Simulation summary

[rev-vdW-DF2] free-standing 2H-WSe2 ML with Nb at one W site and an H atom adsorbed beside it (remark: the same atoms are lower as another defect; not checked against measurements): formation energy when neutral (from bcc Nb, H2 gas and bcc W) = -0.22 eV
[r2SCAN+rVV10] Au on Mo's site in free-standing monolayer 2H-MoSe2 (remark: not checked against measurements): neutral-state formation energy (reference phases: FCC Au, BCC Mo) = 5.62 eV
[rev-vdW-DF2] Co on S's site in free-standing monolayer 2H-MoS2 (remark: not checked against measurements): formation energy when neutral (from hcp Co and α-S) = 4.11 eV
[HSE06] Zr-for-W substitution in a freestanding 2H-phase WS2 monolayer (remark: a lower bound, as the guest's own compounds aren't counted; not checked against measurements): neutral-state formation energy at W-rich chemical potentials, with hexagonal close-packed zirconium as the Zr source = -0.39 eV, neutral-state formation energy at S-rich chemical potentials, with hexagonal close-packed zirconium as the Zr source = -3.13 eV